According to B3LYP-D4/C-PCM with no outer waters, the [Ru(C$_7$H$_5$O$_2$)(H$_2$O)$_5$]²⁺ complex in water (octahedral, doublet, ligand bound by 1 carboxyl O; ligand, in any protonation state: benzoate) has a bond length from Ru to the ligand's carboxyl O of 1.977 Å, a shortest bond length from Ru to water of 2.036 Å and a longest bond length from Ru to water of 2.105 Å.
At the B3LYP-D4/C-PCM with no outer waters level, aqueous [Ru(C2O4)(H2O)4] (octahedral, singlet, ligand bound by 2 carboxyl O; ligand, in any protonation state: oxalate) shows a bond length from Ru to the ligand's carboxyl O of 2.079 Å, a shortest bond length from Ru to water of 2.140 Å and a longest bond length from Ru to water of 2.171 Å.
According to B3LYP-D4/C-PCM with no outer waters, [Ru(C$_2$H$_4$NO$_2$)(H$_2$O)$_4$]⁺(aq) (octahedral, singlet, ligand bound by 1 amine N and 1 carboxyl O; ligand, in any protonation state: glycinate) has a bond length from Ru to the ligand's carboxyl O of 2.077 Å, a bond length from Ru to the ligand's amine N of 2.088 Å, a shortest bond length from Ru to water of 2.144 Å and a longest bond length from Ru to water of 2.192 Å.
According to B3LYP-D4/C-PCM with no outer waters, aqueous [Ru(C2H3O3)(H2O)4]²⁺ (octahedral, doublet, ligand bound by 1 alcohol OH and 1 carboxyl O, protonated at coordinated alcohol O; ligand, in any protonation state: glycolate) has a bond length from Ru to the ligand's carboxyl O of 1.966 Å, a bond length from Ru to the ligand's alcohol OH of 2.076 Å, a shortest bond length from Ru to water of 2.037 Å and a longest bond length from Ru to water of 2.094 Å.
At the B3LYP-D4/C-PCM with no outer waters level, [Ru(C$_4$H$_4$O$_6$)(H$_2$O)$_3$](aq) (octahedral, singlet, ligand bound by 1 alcohol OH and 2 carboxyl O, protonated at alcohol O and coordinated alcohol O; ligand, in any protonation state: L-tartrate) shows a bond length from Ru to the ligand's carboxyl O of 2.085 Å, a bond length from Ru to the ligand's alcohol OH of 2.115 Å, a shortest bond length from Ru to water of 2.145 Å and a longest bond length from Ru to water of 2.166 Å.